Simulation summary

## ordered Hg0.5Zn0.5S0.5Se0.5 (No. 8), N-on-S substitution (next to 1 Hg and 3 Zn), 1/9 substitution
PET-OMat-S (machine-learned potential) results
substitution energy: 3.03 eV

## SrPd3Si (No. 12), Pt-on-Pd substitution (12-fold site), 1/18 substitution
HSE results
density of states within about 0.4 eV of the Fermi level: 0.298 states/eV per atom

## Fe12CoGe3 (No. 221)
DFT-LDA results
density of states within about 0.4 eV of the Fermi level: 1.178 states/eV per atom
spin polarisation near the Fermi level: -0.40 %
largest spin moment on one atom: 2.374 μB

## MgIr2 (No. 194)
r2SCAN+SOC results
remark: doubtful: it includes the strain energy of another functional's geometry
formation energy: -0.32 eV per atom